Calculated properties

formula  space group  case  method  remark  top zone-centre optical mode [cm⁻¹]
hcp lutecium  -  (11-20) in-plane biaxial strain of +3%  SG4  without LO-TO splitting  112
Ga3B2P3Sb2  R3m  +0.5% biaxial strain in the (0001) plane  r²SCAN  without LO-TO splitting  676